BaBiNaO6Ti (F-43m), -0.5% (001) biaxial strain
functional: r²SCAN
atomic volume: 13.2 Å^3/atom

Ta3FePt (Cmme)
functional: vdW-DF2
net magnetic moment μ: 0.35 Bohr magnetons per atom

Bi2O6PbSn (R3)
functional: GGA-PBEsol
volumetric mass density: 8.811 g/cm^3
mean distance to the closest neighbouring atom: 2.173 Å
lattice parameter along the a axis: 5.954 Å
cell parameter along the c axis: 30.93 Å
mean distance between the tin site and the 6 closest atoms: 2.104 Å

Ti2W5 (C2/m)
functional: EAM (force field)
remark: without LO-TO splitting
maximum zone-center phonon frequency (no LO-TO splitting): 290 cm-1

C8H10N2 (P21/c), at 6 GPa
functional: TASK
hole effective mass (harmonic mean over directions): 1.243 mₑ

LiRhSi2 (P4/nmm)
functional: SevenNet-l3i5 (machine-learned potential)
remark: without LO-TO splitting
maximum zone-center phonon frequency (no LO-TO splitting): 393 cm-1

CoHf3O (Cmcm)
functional: GGA-PBEsol
average DOS within approximately ±0.2 eV of the Fermi level: 0.459 states/eV per atom

CTlY3 (Pm-3m), at the lattice parameters of Sc3TlC
functional: PET-OMat-S (machine-learned potential)
aggregate compressional wave velocity V_P: 5.938 km/s
transverse wave speed c_T in a polycrystalline solid: 3.406 km/s
Debye characteristic temperature from elastic data: 422.8 K

Ga3Al5PAs7 (Pm), -1.6% uniaxial strain along [001]
functional: GFN1-xTB (tight binding)
atomic volume: 22.2 Å^3/atom

GaNb6Sn (Pm-3)
functional: GGA-PBEsol
atomic volume: 17.5 Å^3/atom

AlLu4Mg3 (P4/mmm)
functional: r2SCAN+D3(BJ)+SOC
average DOS within approximately ±0.2 eV of the Fermi level: 0.707 states/eV per atom

C10H10Br4N2Pt (C2/m)
functional: HSE06+D3(BJ)
remark: doubtful
hole effective mass (harmonic mean over directions): 2.861 mₑ

Ba4Sn2SO7 (C2/m)
functional: r2SCAN+rVV10
calculated bandgap energy: 2.61 eV

Ir3O8Ru (Immm)
functional: HSE
calculated bandgap energy: 0.00 eV

GeMnRhTi (F-43m)
functional: r²SCAN
second-order elastic constant C44: 117.3 GPa
ν_VRH: 0.277
aggregate compressional wave velocity V_P: 6.551 km/s
transverse wave speed c_T in a polycrystalline solid: 3.640 km/s
Debye characteristic temperature from elastic data: 511.9 K

Sn2As2Te5 (P3m1), P3m1 order with 36% unlike pairs
functional: rev-vdW-DF2
atomic volume: 30.1 Å^3/atom

TaW7 (I4/mmm)
functional: HSE
calculated bandgap energy: 0.00 eV

Ba5Mg (P4/mmm)
functional: HISS
remark: without LO-TO splitting
maximum zone-center phonon frequency (no LO-TO splitting): 154 cm-1

CdO6PbZn3 (R3m)
functional: GGA-PBEsol
calculated bandgap energy: 0.00 eV

GeSi2 (P-3m1), +2.4% biaxial strain in the (0001) plane, other dimensions held
functional: SevenNet-0 (machine-learned potential)
ΔE vs. the undeformed cell: 12.75 meV/atom
mean in-plane stress σ_∥ (positive = tensile): 3.736 GPa

MgGa2Te4 (Fmm2)
functional: r²SCAN
strong-absorption edge at α = 10 × 10⁴ cm⁻¹: 2.172 eV
R(589 nm): 28.72 %
refractive index at a wavelength of 589 nm: 3.250
k at 589 nm: 0.419
refractive index at a wavelength of 193 nm: 1.592
k at 193 nm: 2.396

Co2NiTa (P4/mmm)
functional: SOGGA11
M_orb for the most magnetic atomic species: 0.016 μB

Ge4Pt2Ta3Zr (Cm), ε_[001] = +1%, uniaxial
functional: r²SCAN
lattice parameter along the a axis: 10.61 Å
unit-cell parameter b: 3.668 Å
cell parameter along the c axis: 9.827 Å
volumetric mass density: 12.92 g/cm^3
mean distance to the closest neighbouring atom: 2.555 Å
shortest center-to-vertex distance in the Ge coordination polyhedron: 2.395 Å

Al2Ba3GaIr3Sr3 (Cm)
functional: r²SCAN
shortest center-to-vertex distance in the Al coordination polyhedron: 2.486 Å
maximum first-shell bond length around aluminum: 2.487 Å

Al4CoCu3Ta4 (Amm2), at 10 GPa
functional: r²SCAN
maximum first-shell bond length around cobalt: 2.854 Å
relative volume change: -4.684 %

B2 InLa
functional: HSE
B_0: 51 GPa

BaCs2F2SrTe2 (P4mm), at 1.5 GPa
functional: HSE
calculated bandgap energy: 1.89 eV

Ir6MnTi (P-6m2)
functional: rev-vdW-DF2
average DOS within approximately ±0.2 eV of the Fermi level: 0.772 states/eV per atom
spin polarization near the Fermi level: 37.60 %
maximum spin magnetic moment on a single atom: 1.838 μB

BiHf6In (Pm-3)
functional: AM05
remark: doubtful: it includes the strain energy of another functional's geometry
formation enthalpy: -0.09 eV/atom

AuPd4Sc (F-43m)
functional: GGA-PBEsol
remark: doubtful
average DOS within approximately ±0.2 eV of the Fermi level: 0.608 states/eV per atom

As3Fe2Ti2Zr2 (Imm2)
functional: GGA-PBEsol
atomic volume: 15.2 Å^3/atom

B2Nb3 (P4/mbm), +2.4% equibiaxial strain in (001), other strain components zero
functional: GGA-PBEsol
average DOS within approximately ±0.2 eV of the Fermi level: 0.277 states/eV per atom
ΔE vs. the undeformed cell: 25.31 meV/atom
mean in-plane stress σ_∥ (positive = tensile): 13.73 GPa